Simulation summary

crystal & symmetry & case & method & ionisation energy [eV] \\
\hline
barium hexafluoroarsenate (001) surface & P1 & F termination above F, F and As, from the bulk band edges & HSE06 & 12.44 \\